When Au2MgS4Sn in #121 is calculated with r2SCAN+rVV10, the net magnetic moment μ is 0.0 Bohr magnetons per atom. When Cs2MgSiCl6 in Fm-3m is calculated with r2SCAN+rVV10, the net magnetic moment μ is 0.0 Bohr magnetons per atom. We ran r2SCAN on Au2O3S in #148 and found that its net magnetic moment μ is 0.0 Bohr magnetons per atom. When Dy2TiAl3 in R-3m is calculated with r2SCAN (remark: 4f moments left out), the net magnetic moment μ is 0.0 Bohr magnetons per atom. We ran r2SCAN+rVV10 on HO2Sc in #36 and found that its net magnetic moment μ is 0.0 Bohr magnetons per atom. When AsCoO4 in #109 is calculated with r2SCAN+U, the net magnetic moment μ is 0.0 Bohr magnetons per atom. We ran r2SCAN+rVV10 on InSe2Y in #166 and found that its net magnetic moment μ is 0.0 Bohr magnetons per atom. We ran r2SCAN on Ge2La2Ni in #12 and found that its net magnetic moment μ is 0.0 Bohr magnetons per atom.